compound; space group; case; method; result; experimental value
Zr4CuP; P4/mcc, #124; -; DFT-PBEsol; "density 6.97 g/cm³; energy above competing phases 61 meV/atom; states at Fermi level 0.94 per eV per atom"; -
LaFeRhSi2; I-4m2, #119; -; DFT-r2SCAN; "density 6.81 g/cm³; energy above competing phases 42 meV/atom; cohesive energy 5.46 eV/atom; states at Fermi level 0.58 per eV per atom"; -
Hf5Ga2C3; R-3m, #166; -; DFT-r2SCAN; "density 11.45 g/cm³; energy above competing phases 9 meV/atom; cohesive energy 6.94 eV/atom; states at Fermi level 0.23 per eV per atom"; -
Sc2Si2O7 (scandium pyrosilicate); P21/c, #14; -; r²SCAN+rVV10; "density 3.45 g/cm³; energy above competing phases -32 meV/atom; cohesive energy 6.94 eV/atom"; Sc2Si2O7 (C2/m): density = 3.39 g/cm³
SnS2 (stannic sulfide); P42/mnm, #136; -; DFT-r2SCAN; "density 4.31 g/cm³; energy above competing phases 179 meV/atom; cohesive energy 3.37 eV/atom; states at Fermi level 0.05 per eV per atom"; "SnS2 (P-3m1): cohesive energy = 3.49 eV per atom (heats of formation); SnS2 (hexagonal, P-3m1): density = 4.5 g/cm³"
antiperovskite Ni3InN; -; -; r²SCAN+rVV10; "density 9.05 g/cm³; energy above competing phases -46 meV/atom; cohesive energy 4.61 eV/atom; states at Fermi level 0.30 per eV per atom"; -
pyrochlore bismuth iridate; -; -; DFT-r2SCAN; "density 11.01 g/cm³; energy above competing phases -9 meV/atom; cohesive energy 4.63 eV/atom; states at Fermi level 0.37 per eV per atom"; -
Sr5Ti5O13; P-1, #2; -; DFT-r2SCAN; "density 4.89 g/cm³; energy above competing phases 57 meV/atom; cohesive energy 6.24 eV/atom; states at Fermi level 0.20 per eV per atom"; -
MgMn3Cr8O16; P-4m2; -; r²SCAN+U; "density 4.78 g/cm³; energy above competing phases 1 meV/atom"; -
InGeO3; P-31m, #162; -; DFT-r2SCAN; "density 5.35 g/cm³; energy above competing phases 84 meV/atom; cohesive energy 4.60 eV/atom"; -
SrCu3Mn4O12; Im-3, #204; -; r²SCAN+U; "density 6.01 g/cm³; energy above competing phases 12 meV/atom"; -
Te2SO7; Pmn21; -; r²SCAN+rVV10; "density 4.65 g/cm³; energy above competing phases -45 meV/atom; cohesive energy 4.07 eV/atom"; density = 4.61 g/cm³ (calculated from X-ray cell)
NaLuMgWO6; P21, #4; no spin; DFT-r2SCAN; "density 7.44 g/cm³; cohesive energy 6.11 eV/atom"; -
Zr3V4Fe2; P-1; -; DFT-r2SCAN; "density 6.79 g/cm³; energy above competing phases 1 meV/atom; cohesive energy 5.08 eV/atom; states at Fermi level 0.79 per eV per atom"; -
Al2Si2O7; C2/c, #15; -; DFT-r2SCAN; "density 3.19 g/cm³; energy above competing phases 8 meV/atom; cohesive energy 6.44 eV/atom"; Al2Si2O7 (metakaolinite): density = 2.6 g/cm³ (298 K)
ScNiAl2; Cmcm, #63; -; DFT-r2SCAN; "density 4.15 g/cm³; energy above competing phases -51 meV/atom; cohesive energy 4.65 eV/atom; states at Fermi level 0.40 per eV per atom"; -
Na4Cd3In; P-4m2; -; DFT-r2SCAN; "density 4.72 g/cm³; energy above competing phases 3 meV/atom; cohesive energy 1.40 eV/atom; states at Fermi level 0.36 per eV per atom"; -
Fe21Al2B6; Fm-3m, #225; -; DFT-r2SCAN; "density 7.05 g/cm³; energy above competing phases 44 meV/atom; cohesive energy 5.07 eV/atom; states at Fermi level 0.60 per eV per atom"; -
YCu2Sb2; Cmcm, #63; -; r²SCAN+rVV10; "density 7.52 g/cm³; energy above competing phases 36 meV/atom; cohesive energy 4.18 eV/atom; states at Fermi level 0.23 per eV per atom"; -
Ta2Nb10RhAu3; Pmmm; -; DFT-r2SCAN; "density 11.73 g/cm³; energy above competing phases 17 meV/atom; cohesive energy 6.17 eV/atom; states at Fermi level 1.33 per eV per atom"; -
ZrVSi; P4/nmm, #129; -; DFT-r2SCAN; "density 5.78 g/cm³; energy above competing phases -68 meV/atom; cohesive energy 5.82 eV/atom; states at Fermi level 0.43 per eV per atom"; -
Cu2CdSnS4 (copper cadmium tin sulphide); Pmn21, #31; -; r²SCAN+rVV10; "density 4.83 g/cm³; energy above competing phases 10 meV/atom; cohesive energy 3.69 eV/atom"; Cu2CdSnS4 (tetragonal, I-42m): density = 4.77 g/cm³ (X-ray density)
P-Ti3AlC; -; -; DFT-r2SCAN; "density 4.19 g/cm³; energy above competing phases -10 meV/atom; cohesive energy 5.72 eV/atom; states at Fermi level 0.53 per eV per atom"; -
Ba6PtAu; P-31c, #163; -; DFT-r2SCAN; "density 4.86 g/cm³; energy above competing phases 7 meV/atom; cohesive energy 3.17 eV/atom; states at Fermi level 0.68 per eV per atom"; -
RbGeIO6; P312, #149; -; DFT-r2SCAN; "density 4.48 g/cm³; energy above competing phases 19 meV/atom; cohesive energy 3.70 eV/atom"; -
chalcopyrite silver indium ditelluride; -; -; r²SCAN+rVV10; "density 5.93 g/cm³; energy above competing phases -20 meV/atom; cohesive energy 3.03 eV/atom"; density = 6.12 g/cm³ (chalcopyrite, X-ray), cohesive energy = 2.68 eV per atom (heat of atomization)
NaCrO(AsO4); C2/c, #15; -; r²SCAN+U; "density 4.20 g/cm³; energy above competing phases 13 meV/atom; states at Fermi level 0.04 per eV per atom"; -
LaAgOS; P4/nmm; -; DFT-r2SCAN; "density 6.50 g/cm³; energy above competing phases -16 meV/atom; cohesive energy 5.37 eV/atom"; density = 6.3 g/cm³ (directly measured, not from X-ray cell, measured density)
PrRe2Si2; Imma, #74; -; DFT-r2SCAN; "density 10.39 g/cm³; energy above competing phases -29 meV/atom; states at Fermi level 0.30 per eV per atom"; -
Heusler ScNi2Sn; Fm-3m, #225; -; DFT-r2SCAN; "density 7.79 g/cm³; energy above competing phases 8 meV/atom; cohesive energy 4.65 eV/atom; states at Fermi level 0.57 per eV per atom"; -
Sm2Pt3Ga5; Ibam, #72; -; DFT-r2SCAN; "density 11.03 g/cm³; energy above competing phases -30 meV/atom; states at Fermi level 0.43 per eV per atom"; -
PuIn5; Cmmm, #65; -; DFT-r2SCAN; "density 8.88 g/cm³; cohesive energy 2.78 eV/atom; states at Fermi level 0.66 per eV per atom"; -